Calculations on *CH₂CH → *C₂H₂ + *H over Cu(111) with rev-vdW-DF2 (remark: not checked against measurements) yield a reaction energy for separately adsorbed reactants and products of 0.03 eV. Calculations on *MoCl₅ → *MoCl₄ + *Cl over Mo(321) with RPBE//rev-vdW-DF2 (remark: this method puts whole depositions too far uphill) yield a reaction energy for separately adsorbed reactants and products of -1.30 eV. Calculations on dissociation of adsorbed SiClF₃ into adsorbed SiClF₂ and an adsorbed F atom on Ni-terminated δ-Ni₂Si(100) (axes b < a < c) with optB88-vdW//rev-vdW-DF2 (remark: not checked against measurements) yield a reaction energy for separately adsorbed reactants and products of -0.41 eV. Calculations on the reaction Ru(C6H6)(chd)* → Ru(cyclo[CH2CHCHCHCHCH])(C6H6)* + H* on Al-terminated RuAl(100) (chd: 1,3-cyclohexadiene) with optB88-vdW//rev-vdW-DF2 (remark: this method puts whole depositions too far uphill) yield a reaction energy for separately adsorbed reactants and products of -1.29 eV. With optB88-vdW//rev-vdW-DF2, we obtain for the reaction CH2CC* → CHCC* + H* on Ni/Si-terminated NiSi(111) (remark: not checked against measurements) a reaction energy for separately adsorbed reactants and products of -0.28 eV. Calculations on the reaction O-H* + Ru(cymene)(chd) → O-Ru(chd)(cymene·H)* (Ru(cymene)(chd) = (1,3-cyclohexadiene)(p-cymene)ruthenium) on amorphous Al₂O₃ with 7.2 OH/nm² (cell footprint 1.11 nm²) with HSE06-D3(BJ)//r²SCAN+rVV10 (remark: not checked against measurements; one patch of a glass that a learned potential made; the slab has a lower form) yield a reaction energy to the adsorbed products, relative to the separated reactants of 0.03 eV. With HSE06-D3(BJ)//r²SCAN+rVV10, we obtain for the reaction CH3* + H* → CH4(g) (recombinative desorption) at two neighbouring rebonded atoms at a step's foot (Si-CH3 and Ge-H) on otherwise clean Si(001)-2×1 with rebonded SB steps (4.73 nm² cell) (remark: not checked against measurements; other bonds change too; the steps were kept buckled, though a level form with spins is lower in some methods) a ΔE_rxn (separated products) of 1.48 eV, a reaction energy, final state = products on the surface before desorption of 1.26 eV and a desorption energy of the gas-phase product of 0.23 eV. Calculations on the reaction Ru(C6H6)(chd) → C12H13Ru* + H* (by C-H scission; Ru(C6H6)(chd) = (benzene)(1,3-cyclohexadiene)ruthenium) at a full inhibitor layer of bis(dimethylamino)dimethylsilane (bound by SiMe2(NMe2)2 → SiC6H17N2* + ½ H2; 1.9 per nm²) on clean ruthenium (0001) surface (cell footprint 1.57 nm²) with r²SCAN+rVV10 (remark: not checked against measurements; the inhibitors move aside, over an unknown barrier) yield a reaction energy to the adsorbed products, relative to the separated reactants of -0.66 eV. Calculations on the bond scission of adsorbed CH₂CH that gives CH₂* and CH* on the Si-terminated (110) surface of Mo₃Si with optB88-vdW//rev-vdW-DF2 (remark: not checked against measurements) yield a reaction energy for separately adsorbed reactants and products of 0.41 eV. Calculations on the reaction SiH* → H* + Si* on Sc/Si-terminated ScSi(010) (axes c < a < b) with rev-vdW-DF2 (remark: not checked against measurements; the program warned about an electronic state) yield a reaction energy for separately adsorbed reactants and products of -0.17 eV. With rev-vdW-DF2//r²SCAN+rVV10, we obtain for the etch step *IrF4 + *F → IrF5(g) (the Ir is an adatom, and takes F from the terrace) on Ir(111) + 1.0 F nm⁻² (terrace) (simulation cell with a 1.02 nm² cross-section parallel to the surface) (remark: not checked against measurements) a ΔE_reaction (product adsorbed, most stable form found) of 0.16 eV. Calculations on the reaction Co(acac)* + O* → Co* + CH3C(O)2CHC(CH3)O* on Co(0001) (acac: acetylacetonate) with r²SCAN+rVV10//rev-vdW-DF2 (remark: this method puts whole depositions too far uphill) yield a reaction energy for separately adsorbed reactants and products of 0.31 eV. Calculations on the reaction H2O(g) → OH* + H* (dissociative adsorption; OH goes to the Ga adatom and H to the N rest atom) at an adatom and the nearest rest atom (bare Ga and bare N) on clean GaN(0001̄) surface with gallium adatoms in a (2×2) arrangement (cell cross-section 1.05 nm² parallel to the surface) with r²SCAN+rVV10 (remark: not checked against measurements) yield a product energy referenced to the separated reactants of -3.12 eV. Calculations on the reaction MoOF4 → MoOF3* + F* on amorphous TiO₂ with 4.1 OH/nm² (cell footprint 1.46 nm²) with rev-vdW-DF2//r²SCAN+rVV10 (remark: not checked against measurements; one patch of a glass that a learned potential made) yield a reaction energy to the adsorbed products, relative to the separated reactants of -1.05 eV. With optB88-vdW//rev-vdW-DF2, we obtain for the elementary step Hf(NH₃)Br₄* → Hf(NH₃)Br₃* + Br* at the Hf/N-terminated (100) surface of HfN (remark: this method puts whole depositions too far uphill; the program warned about an electronic state) a reaction energy for separately adsorbed reactants and products of 0.56 eV. With RPBE//rev-vdW-DF2, we obtain for cyclo[CCCHCHCH]* → CCHCHCHC* on Rh(211) (remark: not checked against measurements) a reaction energy for separately adsorbed reactants and products of -1.07 eV. With RPBE//r²SCAN+rVV10, we obtain for the reaction GeH2* → Ge* + H2(g) (elimination from an adsorbed fragment; the group's H leaves with one of its own H atoms) bridging the two atoms of one dimer (Ge and Ge) on otherwise clean Ge(001)-2×1 (2.56 nm² cell) (remark: not checked against measurements; the surface rearranged as it relaxed) a ΔE_rxn (separated products) of 0.18 eV, a reaction energy, final state = products on the surface before desorption of 0.21 eV and a desorption energy of the gas-phase product of -0.03 eV. Calculations on the reaction [C2H3O2]* + Mo(PhEt)2 → [C2H3O2]Mo(PhEt)* + PhEt (Mo(PhEt)2 = bis(ethylbenzene)molybdenum) at a full inhibitor layer of acetic acid (bound by AcOH + NH2* → C2H3O2* + NH3; 4.3 per nm²), less one molecule per cell, on amorphous Si3N4 with 4.3 NH2 and 4.3 NH per nm² (1.16 nm² cell) with r²SCAN+rVV10 (remark: not checked against measurements; its edge-sharing tetrahedra may be unusually reactive; one patch of a glass that a learned potential made; the slab has a lower form) yield a reaction energy between isolated reactants and isolated products of 0.34 eV. Calculations on the reaction CH3CH* → CH3C* + H* on W(110) with rev-vdW-DF2 (remark: not checked against measurements) yield a reaction energy for separately adsorbed reactants and products of -0.93 eV. Calculations on decomposition of adsorbed Ti(NH₃)I to adsorbed TiI and adsorbed NH₃ on N/Ti-terminated TiN(100) with rev-vdW-DF2 (remark: this method puts whole depositions too far uphill) yield a reaction energy for separately adsorbed reactants and products of 0.37 eV. With RPBE//rev-vdW-DF2, we obtain for the reaction CH3CCC(CH3)O* → CH3CCCCH3* + O* on Al/Ni-terminated NiAl(110) (remark: not checked against measurements) a reaction energy for separately adsorbed reactants and products of -0.05 eV. Calculations on the reaction BH3(g) → BH2* + H* (dissociative adsorption) at two neighbouring top atoms (bare Si and bare Si) on otherwise H-covered 4H-SiC(0001) (cell cross-section 0.98 nm² parallel to the surface) with r²SCAN+rVV10 (remark: not checked against measurements; its electronic state is in doubt) yield a product energy referenced to the separated reactants of -2.87 eV. Calculations on the reaction O-H* + InMe3 → O-InMe2* + CH4 (InMe3 = trimethylindium) on amorphous HfO2 with 6.7 OH per nm² (1.19 nm² cell) with ωB97M-V//r²SCAN+rVV10 (remark: not checked against measurements; one patch of a glass that a learned potential made) yield a reaction energy to the adsorbed products, relative to the separated reactants of -1.92 eV, a reaction energy between isolated reactants and isolated products of -1.80 eV and an E_des of the gaseous product of 0.12 eV. With r²SCAN+rVV10, we obtain for the etch step (*Si)2(*SiH)CH + H2O2(g) → (*Si)2CH(OH) + *SiH(OH) (H2O2 breaking the C-Si dimer bond; C in place of the reacting Si atom) on (2×1)-reconstructed Si(100) carrying one H on every dimer atom (simulation cell with a 1.18 nm² cross-section parallel to the surface) (remark: not checked against measurements) an energy of reaction, separated reactants to product of -4.03 eV. With rev-vdW-DF2, we obtain for dissociation of adsorbed CH₃CH(CH₃)NCHCH into CH₃C(CH₃)NCHCH* and H* on Si-terminated NiSi₂(111) (remark: not checked against measurements) a reaction energy for separately adsorbed reactants and products of 0.77 eV. Calculations on the reaction of adsorbed WO₂Cl₂ with adsorbed H to form adsorbed WO₂Cl and adsorbed HCl on the Si-terminated (112) surface of WSi₂ in the tetragonal structure with rev-vdW-DF2 (remark: this method puts whole depositions too far uphill) yield a reaction energy for separately adsorbed reactants and products of 0.99 eV. With HSE06-D3(BJ)//r²SCAN+rVV10, we obtain for the reaction 2 Bi (top layer) → Bi2(g) + a dimer vacancy (desorption of a group V dimer) at the two atoms of one dimer (bare Bi and bare Bi) on clean Si(001)-(2×1) under −3.0% biaxial strain (cell cross-section 2.22 nm² parallel to the surface) (remark: not checked against measurements) a ΔE_rxn (separated products) of 5.55 eV. Calculations on the dissociation of adsorbed SiH into adsorbed H and adsorbed Si on the Si-terminated NbSi₂(101̄2) surface with RPBE//rev-vdW-DF2 (remark: not checked against measurements) yield a reaction energy for separately adsorbed reactants and products of 0.01 eV. With optB88-vdW//r²SCAN+rVV10, we obtain for the reaction [C4H9S]* + Hf(NMe2)4 → NMe2* + [C4H9S]Hf(NMe2)3 (Hf(NMe2)4 = tetrakis(dimethylamido)hafnium) at a full inhibitor layer of butanethiol (bound by BuSH + OH* → C4H9S* + H2O; 3.1 per nm²) on amorphous Ta₂O₅ with 4.7 OH/nm² (cell footprint 1.27 nm²) (remark: not checked against measurements; one patch of a glass that a learned potential made; the slab has a lower form) a reaction energy between isolated reactants and isolated products of 0.04 eV. With rev-vdW-DF2, we obtain for the reaction Mo(NH3)F4* → Mo(NH3)F3* + F* on Mo/N-terminated β-Mo2N(001) (remark: this method puts whole depositions too far uphill) a reaction energy for separately adsorbed reactants and products of 0.30 eV. With RPBE//rev-vdW-DF2, we obtain for H atom transfer from adsorbed CH₃CC to the Si-terminated (112) surface of tetragonal MoSi₂, leaving CH₂CC* (remark: not checked against measurements; the surface itself rearranges) a reaction energy for separately adsorbed reactants and products of 0.40 eV. Calculations on the reaction Al(CH3)3Cl* + TiCpCl2* → Ti(CH3)CpCl2* + Al(CH3)2Cl* on Al-terminated Al3Ti(110) with optB88-vdW//rev-vdW-DF2 (remark: this method puts whole depositions too far uphill; an adsorbate has partly split) yield a reaction energy for separately adsorbed reactants and products of 0.45 eV.